ordered LaSn0.25Ge0.75 (space group Cm, #8), (010)-plane biaxial strain: -1% by HSE06 -> density of states N(E) averaged over approximately EF ± 0.2 eV 0.614 states/eV per atom, energy relative to the unstrained structure 2.741 meV/atom, average of the two in-plane principal stresses (tension taken as positive) -1.522 GPa
Mg2CdSe3 (space group Immm, #71) by HSE06 -> calculated smallest valence-to-conduction band gap at the same k-point 1.605 eV
BaSrPt2Ge6 (space group Amm2) by PBEsol -> K0 88 GPa
MnCo5P (space group P4/mmm) by PBEsol -> volume 10.5 Å^3/atom
Al6PtNiRh4 (space group I4/mmm, #139) by PBEsol -> K0 201 GPa
Al4GaAs4Sb (space group I-4m2, #119) by GFN1-xTB (tight binding) -> volume 22.9 Å^3/atom
In2Cu2Te3S (space group C2, #5) by PET-OMat-S (machine-learned potential) -> Voigt–Reuss–Hill shear modulus 19.49 GPa, Young's modulus (Voigt–Reuss–Hill average) 51.36 GPa, ν (Hill average) 0.318, isotropic aggregate VP 3.606 km s⁻¹, transverse acoustic velocity vT in polycrystalline form 1.864 km s⁻¹, ΘD (elastic) 203.2 K
Nb2Hf2C3N (space group Pmmm, #47) by PBEsol -> density of states N(E) averaged over approximately EF ± 0.2 eV 0.245 states/eV per atom, Voigt–Reuss–Hill shear modulus 194.5 GPa, Young's modulus (Voigt–Reuss–Hill average) 474.8 GPa, ν (Hill average) 0.220, isotropic aggregate VP 7.105 km s⁻¹, transverse acoustic velocity vT in polycrystalline form 4.255 km s⁻¹